Computed values

Q: What does DFT (r2SCAN) give for SrAu11Ge (space group C2/m)?
A: The field gradient Vzz (Sr) is -0.99 ×10²¹ V/m², the field gradient's asymmetry (Sr) is 0.46, the quadrupole coupling size (Sr) is 7.29 MHz, the highest NQR line (Sr) is 1.19 MHz, the field gradient Vzz (Ge) is -10.1 ×10²¹ V/m² and the field gradient's asymmetry (Ge) is 0.16.